Simulation summary

Formula, Symmetry, Case, Theory, Result
lithium scandium manganese sulfide (Li2ScMnS4), "P2/m, #10", "neutral lithium-on-manganese antisite, 32-atom cell, chemical potentials of the pure elements", PBEsol, formation energy -1.06 eV
SnPt3S4Se4, "Cm, #8", -, rVV10, volume 22.3 Å³/atom